{"compound": "3C-SiC crystal (F-43m) with 1.8×10²¹ nitrogen atoms per cubic centimeter incorporated on 3.7% of its carbon sites", "system": "non-SOC calculation, ordered array of neutral impurities, host at its undoped r2SCAN lattice constants", "method": "HSE06 on r2SCAN geometries", "remark": "not checked against measurements", "Fermi energy measured from the bottom of the conduction band in the dopant-free host with as many added electrons and a uniform neutralizing background [eV]": 0.745}
{"compound": "layer of Br adatoms on the (100) surface of TiN with mixed N-Ti termination", "system": "A = 1.07 nm²", "method": "rev-vdW-DF2", "remark": "not checked against measurements", "adsorbate formation energy averaged over the layer, 0.9 nm⁻², with the chemical potential set by Br2(g) [eV]": -2.24, "adsorbate formation energy averaged over the layer, 1.9 nm⁻², with the chemical potential set by Br2(g) [eV]": -2.15, "adsorbate formation energy averaged over the layer, 2.8 nm⁻², with the chemical potential set by Br2(g) [eV]": -2.09, "adsorbate formation energy averaged over the layer, 3.7 nm⁻², with the chemical potential set by Br2(g) [eV]": -2.04, "adsorbate formation energy averaged over the layer, 5.6 nm⁻², with the chemical potential set by Br2(g) [eV]": -1.93, "adsorbate formation energy averaged over the layer, 6.5 nm⁻², with the chemical potential set by Br2(g) [eV]": -1.85}
{"compound": "a-Al2O3 (7.2 OH/nm²)", "system": "reaction O-H* + MoO2Cl2 → O-MoO2Cl* + HCl at a full inhibitor layer of isopropanol (bound by iPrOH + OH* → C3H7O* + H2O; 3.6 per nm²), lateral cell area 1.11 nm², under 10 Pa of gas", "method": "transition-state theory on rev-vdW-DF2//r2SCAN+rVV10", "remark": "not checked against measurements; one patch of a glass that a learned potential made; the slab has a lower form; with estimated vibrations", "Arrhenius E_a of the reaction from the adsorbed state at 400 °C [eV]": 0.58, "log10(k/s⁻¹) from the adsorbed state at 400 °C": 8.9, "lg(k_rev/s⁻¹), T = 400 °C": 12.0, "log10 of the reactive sticking probability at 400 °C": -7.4}
{"compound": "elementary step Co(CH2CHCH2)(CO)* → Co(CO)* + CH2CHCH2* on CoSi2(110) with mixed Co/Si termination", "method": "RPBE//rev-vdW-DF2", "remark": "a much lower path may exist", "activation barrier relative to the adsorbed reactant [eV]": 1.48}